Computed values

* hydroxylated (-111) surface of monoclinic HfO2 with 2.3 terminal and 2.3 bridging OH groups per nm², N atom (in C2H7HfNO; bonded to 2 C and Hf, and to Hf of the surface) of the adsorbed product of the step (O)2Hf(NMe2)2* + H2O → (O)2Hf(NMe2)(OH)* + HNMe2 (earlier: Hf(NMe2)4 binds at O-H and loses NMe2 as HNMe2, then the grafted group loses NMe2 as HNMe2 to another O-H), coverage 0.76 per nm²: r²SCAN on r²SCAN+rVV10 geometries (remark: the product may have lower forms) Bader charge of N (ground state) -1.31 e, Bader charge of N (with the core hole, counting its charge) -1.22 e, adsorbate's gain of Bader electrons with the core hole (which overstates the charge transfer) 0.27
* ZnEt2 adsorbed on a free monolayer of WS2, coverage 0.72 per nm², intact: HSE06-D3//r²SCAN+rVV10 (remark: not checked against measurements) adsorption energy (negative if bound) -0.77 eV
* rhombohedral BaO3Ti, boron-for-oxygen substitution (BO): r²SCAN with HSE06 band edges (remark: not converged with the cell's size; a charge may not be stable; the carriers may be the host's own; the host's gap is unsure) transition level above valence band (-2/-3) 3.66 eV, transition level below conduction band (-2/-3) 0.29 eV
* a regular O atom near the interface of amorphous Al2O3 on β-Ga2O3(-201), 3.4 Å into the amorphous Al2O3 from interface 2, total charge +1, reaction: O-H → H on another O, sought towards the channel's middle: r²SCAN + harmonic transition-state theory (remark: one path at one site in one model; the products have a lower arrangement; only H's modes are counted; no tunnelling; not checked against measurements) kinetic isotope effect on the reverse rate, hydrogen over deuterium (at 125 °C) 3.8, kinetic isotope effect on the reverse rate, hydrogen over deuterium (at 400 °C) 2.3
* clean Co(0001), C atom (bonded to H, O and C, and to Co of the surface) of intact adsorbed MeCHO, coverage 1.19 per nm²: PBEsol ΔSCF on r²SCAN+rVV10 geometries (remark: not checked against measurements) core-level C 1s binding-energy shift (relative to C bonded to H, O and C in gaseous MeCHO, after adding the adsorbate-free surface's work function) -3.94 eV
* tetragonal (P42/nmc) Hf0.5Zr0.5O2 with Si on 3.12% of the cation sites and uncompensated vacancies on 1.56% of the O sites, stress-free, one quasi-random Zr16Hf15SiO63 cell: r²SCAN+rVV10 (remark: this method missed its lab check; functionals disagree widely) mean static permittivity (at fixed strain) 49.9, lowest principal static permittivity (at fixed strain) 20.2, middle principal static permittivity (at fixed strain) 58.8, highest principal static permittivity (at fixed strain) 70.6
* the gas-phase ligand exchange ScCl3 + SiH(CH3)3 → ScHCl2 + SiCl(CH3)3: PBE0-D3(BJ)//ωB97X-D3(BJ) (remark: not checked against measurements) reaction enthalpy at 298 K 106.9 kJ/mol
* cubic Cu (space group Fm-3m, no. 225), unsupported (100) film with a thickness of 0.18 nm, made, 1 atomic layer: RPBE on rescaled r²SCAN geometries (remark: this method missed its lab check on elements' work functions) work function 4.77 eV